Calculated properties

BEEF-vdW on rev-vdW-DF2 geometries gives an ordered monolayer of the carboxylic acid C5H10O2 (R-COOH → RCOO* + ½ H2, R = butyl) on bare (001) face of tetragonal W2N adopting the β-Mo2N structure (grafting density 3.64 molecules/nm², 2 per simulation cell) (remark: not checked against measurements; the uncoated surface has a lower, rebuilt form) a per-molecule reaction energy ΔEr (from the uncoated surface and gaseous reactant, ΔEr < 0 favorable) of -2.74 eV.

optB88-vdW on rev-vdW-DF2 geometries gives an ordered monolayer of the silanetriol C4H12O3Si (O-H* + R-Si(OH)3 → O-Si(OH)2R* + H2O, R = butyl) on hydroxylated monoclinic ZrO2 (-111) with a bridging OH coverage of 4.5 per nm² (grafting density 4.51 molecules/nm², 2 per simulation cell) (remark: not checked against measurements; the silanes aren't cross-linked; includes a rearrangement of the surface) a per-molecule reaction energy ΔEr (from the uncoated surface and gaseous reactant, ΔEr < 0 favorable) of -1.54 eV.

optB88-vdW on rev-vdW-DF2 geometries gives an ordered monolayer of the phosphonic acid C8H19O3P (R-PO(OH)2 → RPO3* + H2, R = octyl) on bare NiAl(110) (3.46 molecules per nm², 2 per cell) (remark: not checked against measurements; the molecules pull a cation off the surface, and may etch it) a per-molecule reaction energy ΔEr (from the uncoated surface and gaseous reactant, ΔEr < 0 favorable) of -3.94 eV.

r2SCAN+rVV10 on rev-vdW-DF2 geometries predicts that an ordered monolayer of the thiol C6H5F9S (R-SH → RS* + H*, R = 1H,1H,2H,2H-perfluorohexyl, H* on a surface anion) on clean rutile TiO2(110) (grafting density 2.61 molecules/nm², 1 per simulation cell) (remark: not checked against measurements; sensitive to the slab's thickness) has a per-molecule reaction energy ΔEr (from the uncoated surface and gaseous reactant, ΔEr < 0 favorable) of -1.45 eV.

optB88-vdW on rev-vdW-DF2 geometries gives an ordered monolayer of the amine C8H19N (R-NH2 → RNH2*, R = octyl) on bare wurtzite ZnO(10-10) (3.98 molecules per nm², 2 per cell) (remark: not checked against measurements) a per-molecule reaction energy ΔEr (from the uncoated surface and gaseous reactant, ΔEr < 0 favorable) of -2.29 eV.

r2SCAN+rVV10 on rev-vdW-DF2 geometries gives an ordered monolayer of the thiol C7H8S (R-SH → RS* + H*, R = benzyl, H* on a surface anion) on bare (10-10)-oriented GaN surface (grafting density 3.04 molecules/nm², 1 per simulation cell) (remark: not checked against measurements) a per-molecule reaction energy ΔEr (from the uncoated surface and gaseous reactant, ΔEr < 0 favorable) of -3.28 eV.

r2SCAN+rVV10 on rev-vdW-DF2 geometries gives an ordered monolayer of the carboxylic acid C13H10O2 (R-COOH → RCOO* + ½ H2, R = biphenyl-4-yl) on clean aluminum (111) surface (grafting density 4.15 molecules/nm², 2 per simulation cell) (remark: not checked against measurements; a thicker slab binds a little more weakly) a per-molecule reaction energy ΔEr (from the uncoated surface and gaseous reactant, ΔEr < 0 favorable) of -2.46 eV.

rev-vdW-DF2 gives an ordered monolayer of the thiol C6HF5S (R-SH → RS* + ½ H2, R = pentafluorophenyl) on clean nickel (111) surface (grafting density 3.85 molecules/nm², 2 per simulation cell) (remark: not checked against measurements) a per-molecule reaction energy ΔEr (from the uncoated surface and gaseous reactant, ΔEr < 0 favorable) of -1.86 eV, a reaction energy per unit area relative to the uncoated surface and gas-phase molecules (negative = favorable) of -7.2 eV/nm² and a work function of the surface without the monolayer of 5.37 eV.